Computed values

ωB97M-V//ωB97X-D3(BJ) gives gaseous Si2H3⁻ (anion of: disilenyl radical) a ground-state spin multiplicity of 1.
HSE06 (partly with r2SCAN force constants) + T-matrix and Boltzmann transport predicts that a vacancy on Hf's site in m-hafnium(IV) oxide (q = -4, defect density 1×10²⁰ cm⁻³, without phonon-carrier scattering, orientational average) (remark: the same calculation in r2SCAN missed its lab check on dopants that give free carriers; the defect's scattering is probably a little low; the change in the bonds probably reaches beyond the atoms calculated; the host's anharmonic force constants fit less well than usual; a lower structure may have been missed; this charge state may not be the stable one) has a lattice thermal conductivity at 300 K (free paths limited by boundaries to 20 nm) of 4.07 W/(m K), a lattice thermal conductivity at 300 K (free paths limited by boundaries to 100 nm) of 5.58 W/(m K) and a lattice thermal conductivity at 300 K (free paths limited by boundaries to 1000 nm) of 7.44 W/(m K).
r2SCAN+rVV10 predicts that a (111) superlattice of perovskite SrTiO3 and CaHfO3 (1 and 1 cation planes in turn, stress-free, space group Pc) (remark: not checked against measurements) has a share of O in the valence band edge of 0.94, a share of Ti in the conduction band edge of 0.77, a share of Hf in the conduction band edge of 0.15 and a share of O in the conduction band edge of 0.06.
r2SCAN+rVV10 with PBEsol's Born charges and ε∞ predicts that a (001)-oriented TiO$_2$/SnO$_2$ superlattice in the rutile structure (7 and 1 cation planes in turn, stress-free, space group Pmna, the ideal rutile cell's axes a ≤ b, single domain at 0 K and fixed strain) (remark: this method missed its lab check; undoped rutile TiO2 comes out much too soft) has a lowest principal static permittivity of 197, a middle principal static permittivity of 206 and a highest principal static permittivity of 207.
ωB97M-V//PBE0-D3(BJ) gives the gas-phase reaction AsH2(SiMe3) → AsH + SiHMe3 (remark: not checked against measurements) a reaction enthalpy at 298 K of 180.2 kJ/mol, a Gibbs energy of reaction at 298 K and 1 bar of 140 kJ/mol, a Gibbs energy of reaction at 500 K and 1 bar of 112 kJ/mol and a Gibbs energy of reaction at 700 K and 1 bar of 85 kJ/mol.
optB88-vdW on rev-vdW-DF2 geometries predicts that an ordered monolayer of the phosphonic acid C11H25O3P (R-PO(OH)2 → RPO3H* + ½ H2, R = undecyl) on adsorbate-free Ru(0001) surface (molecular coverage 4.54 nm⁻², 2 per periodic cell) (remark: not checked against measurements) has a reaction energy per molecule (from the uncoated surface and the gas, negative if favourable) of -3.38 eV.
RPBE ΔSCF on r2SCAN+rVV10 geometries predicts that a C atom (in CH3AlCl; bonded to 3 H and Al) of reacted AlMe2Cl (split into CH3AlCl (on Rh) and CH3 (on Rh)) on bare Rh(111) slab (areal coverage of 1.01 per square nanometer) (remark: its lab check passed, but had no case like this; other products may be lower) has a core-level C 1s binding energy (from the Fermi level, calibrated to one measured line) of 283.19 eV.
r2SCAN with semicore states gives an In atom (bonded to 6 O at 2.06 to 2.48 Å) in amorphous In-Ga oxide (In:Ga = 3:1) (defect-free, quenched sample 4) (remark: such values missed their lab check, which had only other elements; a learned potential made the glass) a quadrupole coupling C_Q of ¹¹⁵In of -238 MHz.
HSE06 ΔSCF on r2SCAN geometries predicts that interstitial O in bixbyite In2O3 (space group Ia-3) (charge +2, atom: O with 2 O at 1.44 to 1.46 Å and 1 In at 2.40 Å, part of the defect) (remark: such values missed their lab check) has a core-level O 1s binding-energy shift (relative to the perfect crystal) of 6.18 eV.
DFT (PBEsol) predicts that Ni at the Rh(111)/β-Si$_3$N$_4$(0001) coincidence interface (1 solute per 1.56 nm², 25:3 surface unit cell match, twist angle 30°, Si$_3$N$_4$ strain 2% and 2%) (remark: the same calculation in r2SCAN missed its lab check; an idealized interface, with no sites tried inside the Si3N4) has a Rice-Wang change in the work of separation per solute atom (negative if embrittling) (solute on the Rh fracture surface) of 0.30 eV.
PBEsol ΔSCF on r2SCAN geometries predicts that H in an interstitial position paired with a Zr vacancy in hafnium zirconate (space group Pc, no. 7) (polar orthorhombic phase, Hf and Zr in alternate (001) planes, charge -1, atom: O with 1 O at 1.49 Å, 1 Zr at 2.14 Å and 2 Hf at 2.22 to 2.80 Å, 2.1 Å from the defect) (remark: such values missed their lab check) has a core-level O 1s binding-energy shift (relative to the same site in the perfect crystal) of 1.98 eV and a core-level O 1s binding-energy shift (relative to the mean over O's sites in the perfect crystal) of 1.76 eV.
r2SCAN+rVV10 gives a 5-atom Pd cluster on monolayer MoS2 (lowest form found, unreacted with the surface) (remark: this method missed its lab check; this method wrongly makes the bulk metal magnetic) an energy per atom relative to the bulk metal of 1.53 eV.
harmonic transition-state theory on RPBE//rev-vdW-DF2 predicts that the reaction NH2* → NH* + H* on Mo/N-terminated β-Mo2N(001) has a log10 of the forward rate constant in s⁻¹ (200 °C) of 1.4, a log10 of the forward rate constant in s⁻¹ (300 °C) of 3.4, a log10 of the forward rate constant in s⁻¹ (400 °C) of 4.9 and a log10 of the backward rate constant in s⁻¹ (300 °C, per site at unit coverages) of 0.7.
r2SCAN-D4//ωB97X-D3(BJ) gives the gas-phase dissociative electron attachment e⁻ + BCl2(OtBu) → BCl(OtBu) + Cl⁻ (remark: not checked against measurements) a thermochemical threshold energy at 0 K of 1.35 eV.
hybrid DFT (HSE06) predicts that a substitutional Ta impurity at the Y site in bixbyite yttrium sesquioxide (24d site, 6-fold O coordination, mean distance 2.28 Å) has a distance from the Ta atom to its nearest neighbour, O (charge +2) of 1.98 Å, a displacement of the Ta atom from the lattice site (charge +2) of 0.03 Å, a distance from the Ta atom to its nearest neighbour, O (charge +1) of 2.01 Å, a displacement of the Ta atom from the lattice site (charge +1) of 0.04 Å, a distance from the Ta atom to its nearest neighbour, O (charge 0) of 1.97 Å and a displacement of the Ta atom from the lattice site (charge 0) of 0.54 Å.
a collision-limit estimate on PBE0-D3(BJ) with Lindemann falloff gives the gas-phase reaction CH2CCCCH2 → CH2CCCCH + H (remark: not checked against measurements) a log10 of an upper bound on the rate constant in s⁻¹ (300 °C, in 100 Pa of N2) of -13.3.
r2SCAN-D4/SMD//B3LYP-D4 predicts that F⁻-mediated splitting of Si(NH$_2$)$_3$-CH$_2$SiH$_3$ (SiCN model cluster) at its Si–C bond under aqueous conditions (associative pathway, 3 additional explicit waters, etchant concentration 1 mol/L) (remark: this method missed its lab check) has a Gibbs energy of the reactant complex relative to the separated reactants (25 °C) of 20.5 kJ/mol, a Gibbs energy of the first transition state relative to the separated reactants (Si-F forms, 25 °C) of 65.1 kJ/mol, a Gibbs energy of the intermediate relative to the separated reactants (adduct, 25 °C) of 49.4 kJ/mol, a Gibbs energy of the second transition state relative to the separated reactants (Si-C breaks and H transfer, 25 °C) of 136.8 kJ/mol and a Gibbs energy of the product complex relative to the separated reactants (25 °C) of -54.8 kJ/mol.
r2SCAN on HSE06 geometries predicts that H in an interstitial position paired with H in an interstitial position in sapphire (aluminum(III) oxide) (charge -1, spin 1/2, about C1 symmetry, nucleus: O with 4 Al at 1.86 to 1.95 Å and 1 H at 2.03 Å, 2.03 Å from the atom with the most spin) (remark: this charge is never the stable one; in a test radical the isotropic part was over 25% off the all-electron value) has an isotropic ¹⁷O hyperfine coupling a of -41.6 MHz and an axial ¹⁷O hyperfine coupling b (A∥ = a + 2b) of -9.64 MHz.
HSE06 (relaxed in HSE06) gives oxygen interstitial (O_i) in a-In-Ga-Zn-O with In:Ga:Zn = 2:1:1 (at a site where it rests at charge 0 as a peroxide ion, with O bonded to Ga at 1.87 Å, In at 2.22 Å, and O bonded to Zn at 2.12 Å, In at 2.13 Å, In at 2.50 Å, Fermi level at the conduction band minimum, against ½O2) (remark: a learned potential made the glass; not checked against measurements, and a related check on crystals missed; one site in one model) a formation energy (charge 0) of 1.28 eV.
DFT (r2SCAN) predicts that an In atom (bonded to 5 O; 3.88 Å from the defect) at an O vacancy (charge +2; the missing O was bonded to 1 Ga and 3 Zn; nearest metals Zn at 2.1 Å, Zn at 2.6 Å, Zn at 2.7 Å, Ga at 2.9 Å and In at 3.5 Å) in amorphous-phase InGaZnO$_4$ (remark: not checked against measurements; a learned potential made the glass; without the cell's charged background, about 0.2 eV higher per unit of positive charge; with the core hole its sign may differ) has an initial-state In 1s binding-energy shift (relative to its element's mean in the defect-free film) of 0.37 eV and an initial-state In 1s binding-energy shift (relative to the same atom without the defect) of 0.06 eV.
r2SCAN+rVV10 predicts that monoclinic (P21/c) Hf0.5Zr0.5O2 with uncompensated vacancies on 6.25% of the O sites (stress-free, one quasi-random Hf16Zr16O60 cell) (remark: not checked against measurements) has a theoretical band gap (counting any defect levels) of 1.0 eV.
r2SCAN+rVV10 predicts that (cyclopentadienyl)tris(dimethylamido)hafnium adsorbed on a full inhibitor layer of CF3COOH (bound by CF3COOH → C2O2F3* + ½ H2; 6.1 per nm²), less one molecule per cell, on Cu(111) (clean surface) (supercell area of 1.48 nm²) (remark: the adsorbed precursor is ionized, so this holds only at about one per cell) has a shortest distance from the molecule's H to an inhibitor's F of 2.47 Å, a height of the precursor's Hf above the undisturbed layer's top heavy atom of 3.8 Å and a net Bader charge of the adsorbed molecule of 0.49 e.
optB88-vdW//rev-vdW-DF2 predicts that SiH$_2$Cl(ads) → SiHCl(ads) + H(ads) on Si-terminated Mo$_5$Si$_3$(110) (remark: not checked against measurements) has a reaction energy (each species adsorbed separately) of -0.06 eV.
r2SCAN+rVV10 gives monoclinic P21/c ZrO$_2$ with 18.8% cation-site Dy doping and 4.69% of O sites vacant for charge compensation (no applied stress, one SQS realization with cell contents Zr$_{26}$Dy$_6$O$_{61}$) a mean static permittivity (at fixed strain) of 18.8, a lowest principal static permittivity (at fixed strain) of 16.6, a middle principal static permittivity (at fixed strain) of 19.4 and a highest principal static permittivity (at fixed strain) of 20.5.
DFT (PBEsol) gives a substitutional Ba impurity at the Si site in 4H-carborundum (4H structure, k site of the Si sublattice, defect charge -2) (remark: from a small supercell, whose images affect the defect strongly) an on-site force constant of Ba (softest direction) of 16.6 eV/Å², an on-site force constant of Ba (intermediate direction) of 16.6 eV/Å² and an on-site force constant of Ba (stiffest direction) of 18.7 eV/Å².
rev-vdW-DF2 gives SiBr2N(CH3)2 adsorbed on Si-terminated tetragonal WSi2(112) a net Bader charge on the adsorbate of -0.50 e, a work function change on adsorption (one adsorbate per 1.24 nm²) of -0.50 eV and a highest harmonic wavenumber of the adsorbate of 3049 cm-1.
DFT (r2SCAN) predicts that a substitutional Cr impurity at the Al site in normal spinel magnesium aluminium oxide has a unpaired electrons (charge +2) of 1, a unpaired electrons (charge +1) of 2, a unpaired electrons (charge 0) of 3, a unpaired electrons (charge -1) of 4, a local moment on the Cr atom (charge +2, in its PAW sphere) of 1.13 μB and a local moment on the Cr atom (charge +1, in its PAW sphere) of 1.86 μB.
optB88-vdW//rev-vdW-DF2 predicts that TaCl4 adsorbed on Al-terminated Al3Ta(110) (remark: the same calculation in rev-vdW-DF2 missed its lab check; the program warned about an electronic state) has an adsorption energy (negative if bound) of -3.31 eV and a formation energy (against Ta(s), HCl(g) and H2(g)) of -5.88 eV.
PBEsol on r2SCAN+rVV10 geometries gives a metal–insulator–metal stack (P42/nmc ZrO$_2$ (100) film, TiN (111) electrodes with Ti termination, short-circuited) (8 cation planes thick, clamped to the polar phase's lattice, pseudocubic indices, fourfold axis in the plane along the polar phase's long axis, rock-salt TiN strained to fit the film, abrupt single-domain model) (remark: not checked against measurements) an energy relative to the same capacitor with a polar film of 4 meV per formula unit.
hybrid DFT (HSE06) predicts that a Si dangling bond (backed by three Si, a model of the Pb1 centre) with added H near the interface of SiO$_2$ on (001) silicon (0.7 Å from interface 2 on the Si side) (remark: one site in one model; a lower structure may be missing; this method missed its lab check) has a passivation reaction energy (negative if exothermic) exchanging atoms with H2 molecules (Fermi level at mid-gap of Si) of -1.22 eV.
DFT (r2SCAN) predicts that an O atom (bonded to 2 In and 1 Ga at 1.88 to 2.28 Å) in In-Ga-Zn oxide (amorphous, 3:1:1 metal atomic ratio) (quenched structure 2, no defects) (remark: such values missed their lab check; a learned potential made the glass) has a quadrupole coupling C_Q of ¹⁷O of 3.80 MHz and a field-gradient asymmetry η of 0.85.
DFT (r2SCAN) gives vacancy-compensated Mg-doped Pca2₁ Hf$_{0.5}$Zr$_{0.5}$O$_2$, Mg on 3.12% of cation sites and vacancies on 1.56% of O sites ((111) layer, 0% biaxial strain, one quasi-random Zr$_{16}$Hf$_{15}$MgO$_{63}$ structure, lowest polarization-inversion path found with no constraint on the path, 32 formula units) (remark: not checked against measurements; its saddle is one of uniform reversal) a switching barrier of 46.1 meV per formula unit.